Simulation summary

cubic Al16Rh7Zr6 (Fm-3m) was studied in DFT (r2SCAN), where its electronic DOS at the Fermi energy equals 0.49 per eV per atom.
Within r²SCAN+rVV10, rhombohedral Sn3Sb8 (R-3m) is found to have an electronic DOS at the Fermi energy of 0.20 per eV per atom.